Computed values

Hg2Sn2SeTe3 [C2/m], on the lattice of Pb2Sn2SeTe3 / r2SCAN / average nearest-neighbor distance ⟨d_NN⟩: 3.049 Å / avg. NN distance at the Hg site (6 neighbors): 3.196 Å